Calculated properties

ZrO2 on Al2O3 (both amorphous), Zr atom (bonded to 5 O at 2.09 to 2.22 Å and 1 Al at 3.03 Å; 2.0 Å from the defect's centre; 0.9 Å into the amorphous ZrO2 from the interface) at an O vacancy (charge -1; spin moment 1 μB; 0.1 Å into the amorphous Al2O3 from the interface) in a stack
functional: r²SCAN ΔSCF on HSE06 geometries
remark: atoms' shifts narrowly missed their lab check; one small model of the interface; the mean of any spin-split line
ΔBE(Zr 3d) vs. the interior mean of defect-free amorphous ZrO2: -1.69 eV

otherwise H-terminated Si(110), band of the bend of SiH bonded to three Si (the higher in wavenumber of 2 such; one mode per cell) at the reacting site after the step Si2H5* → SiH* + SiH4(g) (at two bonded surface atoms (Si-Si2H5 and Si-H)), simulation cell of 1.3 nm²
functional: DFT (PBEsol)
remark: not checked against measurements; the product may have lower forms
out-of-plane IR intensity per cell: 0.2 km/mol

hydroxylated bixbyite In2O3(111), with 3.4 bridging OH per nm², C atom (in C2H5O; bonded to 3 H and C) of the adsorbed product of the step OH* + EtOH → OEt* + H2O, coverage 0.56 per nm²
functional: r²SCAN ΔSCF on r²SCAN+rVV10 geometries
remark: the product may have lower forms
C 1s binding energy (referenced to the vacuum level of the adsorbate-free surface, calibrated to one measured line): 289.21 eV

anatase TiO2(001) hydroxylated to 4.7 terminal OH groups/nm², surface Ti atom (bonded to 4 O, and to O of the adsorbate; 1.5 Å below the adsorbate-free surface's top heavy atom) beside reacted butanal (turned into C4H9O2 (with OH from the slab, on Ti)), θ = 0.78 nm⁻²
functional: r²SCAN+rVV10
remark: the real surface's full reconstruction is left out; other products may be lower
min. Ti-O bond distance: 1.77 Å
max. Ti-O bond distance: 2.03 Å
substrate–adsorbate bond distance d(Ti–O): 1.83 Å